First-principles data

According to r²SCAN, tetragonal titanium dioxide (TiO2) (I41/amd, No. 141) (anatase-type lattice, tensile strain along [110] under uniaxial stress, other stresses relaxed) (remark: past the first instability in r2SCAN) has a true tensile stress σ at ε = 37.5% of 47.0 GPa, a true tensile stress σ at ε = 40% of 47.4 GPa, a true tensile stress σ at ε = 42.5% of 47.5 GPa, a true tensile stress σ at ε = 45% of 47.4 GPa, a true tensile stress σ at ε = 47.5% of 47.0 GPa and a true tensile stress σ at ε = 50% of 46.4 GPa.
At the RPBE level, hexagonal rhenium (Re) (P63/mmc, No. 194) (tensile axis ∥ [2-1-10], all other σ_ij = 0) (remark: in r2SCAN the structure is unstable, or nearly so, even before it's strained; the structure may change to another form before the highest stress) shows a true tensile stress σ at ε = 10% of 19.3 GPa, a true tensile stress σ at ε = 12.5% of 20.3 GPa, a true tensile stress σ at ε = 14.2% of 20.8 GPa, a true tensile stress σ at ε = 15% of 20.7 GPa, a true tensile stress σ at ε = 15.6% of 20.5 GPa and a true tensile stress σ at ε = 16.2% of 19.8 GPa.
According to r²SCAN, ordered Os-for-Ru substitution (1 per 16 Ru sites) in ruthenium (Ru) (P63/mmc, No. 194) (cell formula Ru15Os, SG P-6m2, charge 0, tensile axis [0001], other σ_ij = 0) has a true tensile stress σ at ε = 1% of 5.84 GPa, a true tensile stress σ at ε = 2.5% of 14.1 GPa, a true tensile stress σ at ε = 5% of 26.5 GPa, a true tensile stress σ at ε = 7.5% of 37.1 GPa, a true tensile stress σ at ε = 8.8% of 41.4 GPa and a true tensile stress σ at ε = 10% of 44.5 GPa.
At the r²SCAN level, cubic aluminum arsenide (AlAs) (F-43m, No. 216) (tensile axis ∥ [210], all other σ_ij = 0) shows a true tensile stress σ at ε = 30% of 16.9 GPa.
At the RPBE level, SiC (F-43m) (under a constant hydrostatic tension of 2 GPa, in tension along [100], other stresses relaxed, stress and strain counted from the hydrostatic state) shows a true tensile stress σ at ε = 1% of 3.19 GPa, a true tensile stress σ at ε = 2.5% of 8.10 GPa, a true tensile stress σ at ε = 5% of 16.6 GPa, a true tensile stress σ at ε = 7.5% of 25.2 GPa, a true tensile stress σ at ε = 10% of 33.8 GPa and a true tensile stress σ at ε = 12.5% of 42.1 GPa.